Computed values

At the DD-r2SCAN level, interstitial Ir in monoclinic HfO2 (P21/c) (in its lowest form at each charge) (remark: not checked against measurements) shows a minimum principal component of the elastic dipole tensor, charge state +1, Fermi level at the valence band maximum (positive for expansion) of 6.4 eV, a middle eigenvalue of the elastic dipole tensor, charge state +1, E$_{F}$ at the valence band maximum (positive for lattice expansion) of 13.1 eV and a maximum principal elastic dipole, charge +1, E$_{F}$ − E$_{VBM}$ = 0 (positive for expansion) of 22.6 eV.